formula & symmetry & theory & result \\
\hline
Mn₂VI₆ & C2/m & r2SCAN+U+rVV10 shifted to the HSE06 gap & refractive index at long wavelengths 2.17; electronic permittivity 4.71; refractive index at 589 nm 2.26; birefringence at long wavelengths 0.067; birefringence at 589 nm 0.082; Abbe number 19 \\
Ta₄S₉Br₈ & I4mm & r2SCAN+rVV10 shifted to the HSE06 gap & refractive index at long wavelengths 2.58; electronic permittivity 6.65; refractive index at 589 nm 2.12; birefringence at long wavelengths 0.260; birefringence at 589 nm 0.662; onset of direct absorption at 1 per μm 1.87 eV \\
CaZn₃Sn₄O₁₂ & Im-3 & r2SCAN shifted to the HSE06 gap & refractive index at long wavelengths 1.96; electronic permittivity 3.86; refractive index at 589 nm 2.01; Abbe number 31; onset of direct absorption at 1 per μm 3.97 eV; calculated onset above band gap 0.82 eV \\
KAgBeCl₄ & P2₁/m & r2SCAN+rVV10 shifted to the HSE06 gap & refractive index at long wavelengths 1.73; electronic permittivity 3.00; refractive index at 589 nm 1.75; birefringence at long wavelengths 0.029; birefringence at 589 nm 0.030; Abbe number 48 \\
Eu(HF₂)₂ & Fddd & r2SCAN shifted to the HSE06 gap & refractive index at long wavelengths 1.45; electronic permittivity 2.10; refractive index at 589 nm 1.46; birefringence at long wavelengths 0.038; birefringence at 589 nm 0.037; Abbe number 48 \\
KNa₃FeH₆ & R-3m & r2SCAN shifted to the HSE06 gap & refractive index at long wavelengths 1.68; electronic permittivity 2.82; refractive index at 589 nm 1.73; birefringence at long wavelengths 0.007; birefringence at 589 nm 0.014; Abbe number 17 \\
AgAl₅Se₈ & P-42m & r2SCAN+rVV10 shifted to the HSE06 gap & refractive index at long wavelengths 2.39; electronic permittivity 5.73; refractive index at 589 nm 2.53; birefringence at long wavelengths 0.030; birefringence at 589 nm 0.033; onset of direct absorption at 1 per μm 2.68 eV \\
CaRh₃O₆ & P2₁/m & r2SCAN shifted to the HSE06 gap & refractive index at long wavelengths 3.15; electronic permittivity 9.91; refractive index at 589 nm 3.18; birefringence at long wavelengths 0.537; birefringence at 589 nm 0.519; onset of direct absorption at 1 per μm 1.40 eV \\
V2WBr12 & C2/m & r2SCAN+U+rVV10 shifted to the HSE06 gap & refractive index at long wavelengths 2.44; electronic permittivity 5.97; refractive index at 589 nm 3.29; birefringence at long wavelengths 0.123; birefringence at 589 nm 0.363; onset of direct absorption at 1 per μm 1.86 eV \\
K₄AgBr₅ & I4 & r2SCAN+rVV10 shifted to the HSE06 gap & refractive index at long wavelengths 1.70; electronic permittivity 2.88; refractive index at 589 nm 1.73; birefringence at long wavelengths 0.006; birefringence at 589 nm 0.005; Abbe number 33 \\
NaTl₂InF₆ & Fm-3m & r2SCAN shifted to the HSE06 gap & refractive index at long wavelengths 1.72; electronic permittivity 2.95; refractive index at 589 nm 1.75; Abbe number 34; onset of direct absorption at 1 per μm 5.49 eV; calculated onset above band gap 0.00 eV \\
Pb₂TbUS₆ & R3 & r2SCAN+rVV10 shifted to the HSE06 gap & refractive index at long wavelengths 2.69; electronic permittivity 7.24; refractive index at 589 nm 2.97; birefringence at long wavelengths 0.095; birefringence at 589 nm 0.136; onset of direct absorption at 1 per μm 2.47 eV \\
Li₃BiS₃ & R-3 & r2SCAN shifted to the HSE06 gap + spin-orbit coupling & refractive index at long wavelengths 2.63; electronic permittivity 6.91; refractive index at 589 nm 3.02; birefringence at long wavelengths 0.044; birefringence at 589 nm 0.017; onset of direct absorption at 1 per μm 2.39 eV \\
CrRhSbO₆ & P4₂nm & r2SCAN+U shifted to the HSE06 gap & refractive index at long wavelengths 3.14; electronic permittivity 9.83; refractive index at 589 nm 2.04; birefringence at long wavelengths 0.102; birefringence at 589 nm 0.028; onset of direct absorption at 1 per μm 1.38 eV \\
Ra₂ZnBi₂ & Ibam & r2SCAN+rVV10 shifted to the HSE06 gap & refractive index at long wavelengths 3.60; electronic permittivity 12.9; refractive index at 589 nm 3.94; birefringence at long wavelengths 0.267; birefringence at 589 nm 0.194; onset of direct absorption at 1 per μm 0.86 eV \\
GeSi₂O₆ & C2/c & r2SCAN shifted to the HSE06 gap & refractive index at long wavelengths 1.54; electronic permittivity 2.36; refractive index at 589 nm 1.55; birefringence at long wavelengths 0.008; birefringence at 589 nm 0.008; Abbe number 75 \\